Within r²SCAN+rVV10, a neutral N atom on C's site in (110) diamond surface with H coverage (1.07 nm² surface cell) (remark: a carrier lies partly on the slab's underside; its electronic state is in doubt; the deep dopant isn't neutral, so it depends on that reference) is found to have a mean length of the N atom's bonds to the host (in the top atomic layer) of 1.52 Å, a mean length of the N atom's bonds to the host (in the second atomic layer) of 1.54 Å, a mean length of the N atom's bonds to the host (in the third atomic layer) of 1.56 Å, a mean length of the N atom's bonds to the host (in the fourth atomic layer) of 1.56 Å and a mean length of the N atom's bonds to the host (in the fifth atomic layer) of 1.56 Å.

A neutral N atom on Si's site in clean Si(001)-(2×1) surface with As as the topmost atomic layer (2.36 nm² surface cell) was studied in r²SCAN+rVV10 (remark: includes a rearrangement of the surface), where its mean length of the N atom's bonds to the host (in the second atomic layer) equals 1.86 Å, its mean length of the N atom's bonds to the host (in the third atomic layer (under a dimer row)) equals 1.96 Å, its mean length of the N atom's bonds to the host (in the fourth atomic layer (between the dimer rows)) equals 1.84 Å, its mean length of the N atom's bonds to the host (in the fourth atomic layer (under a dimer row)) equals 1.98 Å and its mean length of the N atom's bonds to the host (in the sixth atomic layer) equals 1.84 Å.

Within r²SCAN+rVV10, a neutral N atom on Si's site in clean Si(001)-2×1 with +1.5% in-plane biaxial strain (2.44 nm² surface cell) (remark: includes a rearrangement of the surface; the dopant has lost some of that site's bonds) is found to have a mean length of the N atom's bonds to the host (in the second atomic layer) of 1.84 Å.